Computed values

With RPBE on rescaled r2SCAN geometries, we obtain for a free-standing 0.61 nm diameter [111] nanowire of W (Im-3m) (5 atoms per repeat) a g(E$_F$), electronic density of states per atom at the Fermi level of 1.05 states/(eV atom).